DFT results

compound	space group	method	screening wavenumber [Å⁻¹]
Tl2SeCl4	P4/mmm, No. 123	a fit to the RPA's screening (on r2SCAN's bands)	1.18
Na3AuF4	P-3m1, No. 164	a fit to the RPA's screening (on r2SCAN's bands)	1.27